crystal, symmetry, system, method, result
monoclinic ordered RuGe0.5Si0.5, "P21, No. 4", uniaxial [010] strain of +0.8%, PBE, strain energy Es 0.365 meV/atom; uniaxial normal stress (compression negative) 1.201 GPa
cubic SrNbO3, -, uniaxial [110] strain of -0.5%, PET-OMAD-S (machine-learned potential), strain energy Es 0.175 meV/atom; uniaxial normal stress (compression negative) -0.851 GPa
orthorhombic Ga2AlAs3, "Imm2, No. 44", biaxially strained by +1% in the (001) plane, PET-OMAD-S+D3(BJ) (machine-learned potential), strain energy Es 1.341 meV/atom; mean in-plane normal stress in the tension-positive convention 0.961 GPa
rhombohedral GaBP2, "R3m, No. 160", biaxially strained by -1.5% in the (0001) plane, PBEsol, strain energy Es 5.707 meV/atom; mean in-plane normal stress in the tension-positive convention -3.932 GPa